aqueous conversion of [Hf(HPO4)(H2PO4)(OH)3(H2O)]²⁻ (distorted octahedral, singlet, ligand bound by 2 phosphoryl O, protonated at phosphoryl O ×3) to [Hf(H2PO4)2(OH)4]²⁻ (octahedral, singlet, ligand bound by 2 phosphoryl O, protonated at phosphoryl O ×4), balanced by liquid water; ligand, in any protonation state: phosphate; ωB97M-V/SMD//B3LYP-D4 with no outer waters (remark: not checked against measurements); standard-state Gibbs free energy change (25 °C) 7.6 kJ mol⁻¹
Pt(C2H5)F5* + H* -> PtF5* + C2H6* on Pt (111); optB88-vdW//rev-vdW-DF2 (remark: this method puts whole depositions too far uphill); reaction energy with each species adsorbed separately 0.29 eV
hexagonal MoP [P-6m2, hexagonal], Zn impurity, rich limits set by the pure elements or spontaneous vacancies, ignoring other compounds; RPBE on r2SCAN geometries (remark: the same calculation in r2SCAN missed its lab check; this route is in doubt); activation energy for Mo-vacancy-mediated diffusion at equilibrium under Mo-rich conditions, referenced to the most stable site 7.40 eV; equilibrium activation energy Q for diffusion via Mo vacancies in the P-rich limit, measured from its lowest-energy site 4.24 eV
hexagonal AlNTi2 [P63/mmc, hexagonal], B interstitial migration, at the highest saddle for diffusion within the (001) plane, B next to 3 Al and 2 Ti; r²SCAN; minimum B-Al distance 2.05 angstrom; minimum B-Ti distance 2.19 angstrom; B offset from the nearest ideal Al position 1.54 angstrom; B jump distance 1.70 angstrom
P42/nmc tetragonal ZrO2 containing 6.25% barium and 6.25% tungsten on the metal sites, stress-free, one quasi-random Zr28Ba2W2O64 cell; r²SCAN (remark: the same calculation in r2SCAN+rVV10 missed its lab check; the tetragonal cell is distorted, and is tetragonal only on average); energy relative to the polar orthorhombic Pca2_1 phase -23.1 meV per formula unit
ZB InP, defect pair of a N substitutional on P and a missing P atom, charge +1, C1 symmetry, local vibrational mode: the highest of 3, mainly a stretch of In-N; RPBE at r2SCAN's lattice (remark: the structure may be metastable in r2SCAN); vibrational wavenumber in the harmonic approximation using a cell with 64 sites and a single k point 488 cm^-1
beta-Ga2O3 [C2/m, monoclinic], defect pair of an Al substitutional on Ga and a Fe substitutional on Ga, charge 0, spin 5/2, on the Ga site with 6 O at a mean 2.00 Å and the Ga site with 6 O at a mean 2.00 Å, about C1 symmetry, nucleus: O with 2 Ga at 1.83 to 1.95 Å and 1 Fe at 1.96 Å, 1.96 Å from the atom with the most spin; HSE06; ¹⁷O principal hyperfine coupling constant (smallest in magnitude) -9.42 MHz; ¹⁷O A-tensor eigenvalue of intermediate magnitude -12.0 MHz; largest-magnitude principal value of the ¹⁷O hyperfine tensor -18.3 MHz; core-polarization contribution to the ¹⁷O isotropic hyperfine coupling constant 3.54 MHz
C on N's site in a stack of amorphous HfO2 and amorphous SiO2 between TiN(001) electrodes with 1.7 more O per nm², in the electrode's outer plane at interface 1 (with the amorphous HfO2), at a site bonded to 5 Ti, 8.6×10¹³ per cm²; HSE06 (remark: one site in one model; not checked against measurements); formation energy E_form at the metal electrode's Fermi level (chemical potentials from graphite and the N2 molecule) 2.00 eV